Calculated properties

otherwise H-passivated Si(001)-2×1 surface, reaction SiH2Cl* + H* → SiH2* + HCl(g) (elimination from an adsorbed fragment; the group's Cl leaves with the other site's H, and its Si atom bonds to that site) at the two atoms of one dimer (Si-SiH2Cl and Si-H), cell cross-section 2.36 nm² parallel to the surface / HSE06-D3(BJ)//r²SCAN+rVV10 (remark: not checked against measurements) / activation barrier relative to the start of the reaction pathway 2.63 eV / Ea,rev (from adsorbed products) 0.71 eV
homogeneous gas reaction of PtCl₂(CO) with N₂O yielding PtOCl₂(CO) and N₂ by transfer of an oxygen atom / PBE0-D3(BJ)//ωB97X-D3(BJ) (remark: the same calculation in ωB97M-V missed its lab check on activation energies; strong spin-orbit coupling is left out) / enthalpy of the activated complex at 298 K relative to the separated-reactant asymptote (triplet route, elementary step 2 of 2) 180.9 kJ mol⁻¹
NbF₅ + Al(N(CH₃)₂)3 → Nb(N(CH₃)₂)F₄ + Al(N(CH₃)₂)2F (ligand exchange, gas phase) / ωB97X-D3(BJ) / bond length r(Nb–F) (reactant 1, reacting bond) 1.87 Å / MBO(Nb–F) for the reacting bond in the first reactant 0.93 / net charge on the Nb atom in reactant 1 by Hirshfeld partitioning 1.16 e / Al–N bond length (reacting bond, second reactant) 1.78 Å / Mayer bond order of the reacting Al-N bond in the second reactant 1.11 / Hirshfeld charge of the aluminum atom in the second reactant 0.58 e
monoclinic hafnium oxide, lithium replacing hafnium, μ_tot(q = -2) = 1 μB, μ_tot(q = -3) = 0 μB / DD-r²SCAN (remark: one charge is never the lowest (negative U); such barriers missed their lab check, and real ones can be far lower) / classical electron-capture energy barrier from the crossing of the configuration-coordinate curves, initial charge -2 1.82 eV
SiO₂/Si(001) (model 2), added Cl atom (unbonded; 0.7 Å into the amorphous SiO2 from the interface) at a regular Si-Si bond with added Cl (charge -1; 1.1 Å into the Si from the interface) in a stack / r²SCAN ΔSCF on HSE06 geometries (remark: atoms' shifts narrowly missed their lab check; one small model of the interface; the passivant doesn't stay bonded at the defect) / Cl 2p3/2 binding energy relative to the Si valence band maximum, calibrated to one experimental peak 196.26 eV
HfSiO4 in I41/amd, Si on Hf's site, charge -2, C1 symmetry, atom: the defect's Si, with 3 O as neighbours / HSE06 at r²SCAN's lattice / highest single-atom vibrational wavenumber with all other atoms frozen 317 cm⁻¹
Ir(EtCp)(cod) adsorbed on Al/Ir-terminated IrAl(110) precovered with 4.5 Al per nm², 1.79 nm² cell, cod: 1,5-cyclooctadiene / r²SCAN+rVV10//rev-vdW-DF2 (remark: the same calculation in rev-vdW-DF2 missed its lab check on clean surfaces) / binding energy to the surface (negative if bound) -3.14 eV
hydroxylated wurtzite ZnO(0001), with 5.6 bridging OH per nm², C atom (in C3H9Si; bonded to 3 H and Si; one of 3 alike) of reacted SiMe3Cl (split into C3H9Si (on O) and Cl (on Zn)), coverage 0.92 per nm² / HSE06 ΔSCF on r²SCAN+rVV10 geometries (remark: not checked against measurements; the slab has an unscreened polarization field; other products may be lower) / C 1s binding energy shift relative to C bonded to 3 H and one Si in gas-phase SiMe3Cl -2.81 eV
gas-phase negative ion formation via e⁻ + TaHF₂ → TaF₂⁻ + H / ωB97M-V//ωB97X-D3(BJ) (remark: not checked against measurements; a ground state's spin is unsure) / 0 K thermochemical threshold energy 1.72 eV
hydroxylated monoclinic ZrO2(-111), with 4.5 bridging OH per nm², HfCl4 adsorbed on a full inhibitor layer of acetylacetone (enol) (bound by Hacac + OH* → C5H7O2* + H2O; 3.0 per nm²), less one molecule per cell,, 1.33 nm² cell / transition-state theory on rev-vdW-DF2//r²SCAN+rVV10 (remark: not checked against measurements; the reference layer relaxed to a lower form; with estimated vibrations) / activation energy of non-dissociative desorption at 250 °C (Arrhenius) 1.54 eV / log10 k_des (k_des in s⁻¹) for desorption of the intact molecule at 150 °C -1.1 / log10 k_des (k_des in s⁻¹) for desorption of the intact molecule at 250 °C 2.5 / log10 k_des (k_des in s⁻¹) for desorption of the intact molecule at 350 °C 4.8
scission of surface-bound CH₃N(CH)NH₂ into surface-bound CH₃NCH and NH₂ on Ni(111) / rev-vdW-DF2 (remark: not checked against measurements) / reaction energy for separately adsorbed reactants and products -1.40 eV
CF4 adsorbed on hydroxylated α-Al2O3(0001), with 15.3 bridging OH per nm², coverage 0.73 per nm², intact / HSE06-D3//r²SCAN+rVV10 (remark: not checked against measurements) / ΔE_ads (negative means binding) -0.20 eV
TiSi₂(001) (Strukturbericht C54, clean surface), F atom (in F4Mo; bonded to Mo, and to Ti of the surface; one of 2 alike) of reacted MoF6 (split into F4Mo (on Si and Ti) and 2 × F (on Ti)), θ = 0.64 nm⁻² / r²SCAN ΔSCF on r²SCAN+rVV10 geometries (remark: not checked against measurements; the thin slab distorts; the surface is metastable, as it has a lower form; other products may be lower) / F 1s XPS chemical shift referenced to F bonded to Mo in the free MoF₆ molecule after addition of the adsorbate-free surface's work function -4.52 eV / initial-state term of ΔEB(F 1s) relative to F attached to Mo in MoF₆ gas, after adding the work function Φ of the adsorbate-free surface -2.03 eV / F 1s final-state shift (screening part only) vs. Mo-bonded F in MoF₆(g), after adding the adsorbate-free surface work function -2.49 eV
the gas-phase reaction AlMe2(NEtMe) → AlMe(NEtMe) + Me / PBE0-D3(BJ) / Al-C bond length to the leaving ligand in the reactant 1.956 Å / summed Wiberg-Mayer bond order to the departing ligand 0.83 / relaxed force constant of the bond that breaks 228 N/m / q_Bader(leaving ligand) in the reactant -0.76 e / vertical electronic dissociation energy (unrelaxed fragments) 388 kJ mol⁻¹
a free-standing (100) film of 8 cation layers cut from rutile (P42/mnm) GeO2, bare / LDA on r²SCAN+rVV10 geometries (remark: not checked against measurements) / E_surf (mean of both faces) 1.37 J/m2 / excess energy over the rutile-type (P42/mnm) bulk crystal 270.2 meV per cation / magnitude of the vacuum-level step across the film 0.00 eV
NbCl₅ + AlI₃ → NbCl₄I + AlClI₂ (gas-phase ligand exchange) / collision-limit rate theory on PBE0-D3(BJ)//ωB97X-D3(BJ) (remark: not checked against measurements; no saddle was found, and the real rate may be far lower) / upper bound on log10(k∞/cm³ molecule⁻¹ s⁻¹) at 100 °C -9.8 / upper bound on log10(k∞/cm³ molecule⁻¹ s⁻¹) at 200 °C -9.7 / upper bound on log10(k∞/cm³ molecule⁻¹ s⁻¹) at 300 °C -9.7 / upper bound on log10(k∞/cm³ molecule⁻¹ s⁻¹) at 400 °C -9.7
SiH₃SiH₂ adsorbed on the Mo (321) facet / rev-vdW-DF2 (remark: this method missed its lab check; an adsorbate has partly split; some starts fell apart, so it may be short-lived) / formation energy relative to SiH₄(g) and H₂(g) -3.36 eV
gas-phase EI fragmentation pathway P(NCO)₃ + e⁻ → [P(NCO)₂]⁺ + NCO + 2e⁻ / ωB97M-V//ωB97X-D3(BJ) (remark: not checked against measurements) / 0 K thermochemical threshold energy 11.32 eV
amorphous InGaZnO₄ quenched at 270 K/ps, O atom (neighbours Ga at 1.89 Å (which has 4 O), Zn at 1.92 Å (4 O), Zn at 2.12 Å (4 O), In at 2.29 Å (4 O); 3.18 Å from the defect) at an O vacancy (charge +1; the missing O was bonded to 2 In and 1 Zn; nearest metals Zn at 1.9 Å, In at 2.2 Å, In at 2.5 Å, Zn at 2.8 Å and Zn at 3.1 Å) / r²SCAN (remark: not checked against measurements; a learned potential made the glass; this form is never the stable one in HSE06) / one-third of the trace of the ¹⁷O hyperfine tensor -84.0 MHz / principal ¹⁷O hyperfine coupling constant of smallest magnitude -72.0 MHz / ¹⁷O HFC tensor principal value of intermediate magnitude -72.0 MHz / ¹⁷O hyperfine coupling Azz (largest-magnitude principal value) -109 MHz
amorphous AlOF, ligand transfer F* + SiCl4 → Cl* + SiFCl3, which hands Cl to a top Al atom (originally bonded to 4 F and 2 O), 1.39 nm² cell / HSE06-D3(BJ)//r²SCAN+rVV10 (remark: not checked against measurements; one site of one small amorphous model; the starting site has a lower form) / initial-state adsorption energy E_ads (negative values indicate binding) -0.60 eV / energy change of reaction, separated reactants to products after desorption -0.24 eV / reaction energy from the separated reactants to the adsorbed products, before desorption -1.00 eV / reaction energy of the product desorption step 0.76 eV
rutile SnO2 in P42/mnm, interstitial N / HSE06 (remark: a lower state may be missing; a further charge may be stable; this method missed its lab check) / max. stable charge state q 3 e / lowest stable net charge 0.00 e
amorphous In-Ga-Zn oxide (In:Ga:Zn = 3:1:2), O atom (neighbours Ga at 1.94 Å (which has 6 O), Zn at 1.99 Å (5 O), In at 2.05 Å (3 O), Zn at 2.33 Å (5 O); 3.69 Å from the defect) at an O vacancy (charge +1; the missing O was bonded to 1 In, 2 Ga and 1 Zn; nearest metals In at 1.8 Å, Ga at 2.1 Å, Zn at 2.1 Å, Ga at 2.2 Å and In at 3.8 Å) / HSE06 on r²SCAN geometries (remark: a learned potential made the glass; it may ionize in a larger cell; this form is never the stable one in HSE06) / s-projected atomic spin population (PAW sphere) 0.004 electrons / spin-up minus spin-down p occupancy of the atom's PAW sphere 0.036 electrons
the hcp Ru(0001) / 15.9 O atoms per nm² / fcc Rh(111) junction, listed from the bottom up, strained by up to 0.3%, close-packed rows parallel / RPBE (remark: the same calculation in r2SCAN missed its lab check; an idealized interface) / W_sep at the weakest cut 0.34 J/m2
gas-phase ion-pair formation e⁻ + GeMe2(NMe2) → GeMe(NMe2)⁺ + CH3⁻ + e⁻ / PBE0-D3(BJ)//ωB97X-D3(BJ) (remark: not checked against measurements) / 0 K thermochemical threshold energy 9.33 eV